DFT results

At the MS0 level, a (100)-oriented ZrAsS surface in Immm, No. 71 (d_slab = 5.4 Å) shows a workfunction of 3.46 eV.
According to PET-OMat-S (machine-learned potential), P substituting for Si (site 1 of 3) in GeSi5C5Sn in P3 (1 in 15) has a substitution energy E_sub of 0.89 eV.
According to PBEsol+SOC, zirconium at the indium position in AlInZnTe4 in I-4, No. 82 (1 out of 5) has a total spin moment per cell of 0.922 μ_B, a maximum site-projected spin moment of 0.508 μ_B and a maximum on-site orbital magnetic moment (absolute value) of 0.012 μ_B.
According to r²SCAN, iron at the manganese position in Ni2In-type CoMnGe (16.7% Fe doping) has a DOS within ~0.4 eV of EF of 0.492 states/eV per atom, a spin polarisation of the electronic states near the Fermi level of -17.33 %, a total spin moment per cell of 25.03 μ_B and a maximum site-projected spin moment of 3.643 μ_B.